Simulation summary

[r2SCAN+rVV10] melt-quenched amorphous Si0.69Zr0.18Al0.13OxNy (N/(N+O) = 0.58) (remark: a learned potential made the glass): constant-volume specific heat (harmonic approximation, 100 K) = 0.184 J g⁻¹ K⁻¹, constant-volume specific heat (harmonic approximation, 150 K) = 0.315 J g⁻¹ K⁻¹, constant-volume specific heat (harmonic approximation, 200 K) = 0.431 J g⁻¹ K⁻¹, constant-volume specific heat (harmonic approximation, 250 K) = 0.530 J g⁻¹ K⁻¹, constant-volume specific heat (harmonic approximation, 300 K) = 0.612 J g⁻¹ K⁻¹, constant-volume specific heat (harmonic approximation, 400 K) = 0.732 J g⁻¹ K⁻¹
[r2SCAN with HSE06's shift] melt-quenched amorphous In8S36Se56 (remark: a learned potential made the glass; this method failed a lab check: Tauc gap, between like materials): calculated band gap energy by the Tauc method = 1.532 eV
[r2SCAN with HSE06's shift] melt-quenched amorphous Ta2O5-doped ZrO2 (24.2 mol% Ta2O5) (remark: a learned potential made the glass): calculated band gap energy by the Tauc method = 4.807 eV, RI at 633 nm = 2.180
[r2SCAN+rVV10] melt-quenched amorphous Si0.35Ba0.33Al0.32OxNy (N/(N+O) = 0.24) (remark: a learned potential made the glass): density (d) = 3.933 g cm⁻³, elastic modulus (E) = 79.066 GPa, average cation coordination number = 5.167, avg. bond length = 2.258 Å, E_form = -2.717 eV/atom
[r2SCAN+rVV10] amorphous Zr67Ti25Ta8 oxide (remark: a learned potential made the glass; this method failed its lab check; its conductivities tend to be low): κ at 300 K in the Allen-Feldman model = 1.04 W/(m K), thermal diffusivity at 300 K = 0.406 mm²/s
[r2SCAN+rVV10] melt-quenched amorphous As11Ge16Se73 (remark: a learned potential made the glass; this method failed its lab check; its conductivities tend to be low): thermal conductivity at 100 K from Allen-Feldman theory = 0.125 W/(m K), thermal conductivity at 150 K from Allen-Feldman theory = 0.132 W/(m K), thermal conductivity at 200 K from Allen-Feldman theory = 0.135 W/(m K), thermal conductivity at 250 K from Allen-Feldman theory = 0.137 W/(m K), thermal conductivity at 400 K from Allen-Feldman theory = 0.139 W/(m K), thermal conductivity at 500 K from Allen-Feldman theory = 0.140 W/(m K)
[r2SCAN meta-GGA] a-B25Co65Ta10 (remark: a learned potential made the glass): mass per unit volume = 9.69 g cm⁻³
[r2SCAN+rVV10] melt-quenched amorphous Ge35S35Te30 (remark: a learned potential made the glass): constant-volume specific heat (harmonic approximation, 500 K) = 0.323 J g⁻¹ K⁻¹, constant-volume specific heat (harmonic approximation, 600 K) = 0.326 J g⁻¹ K⁻¹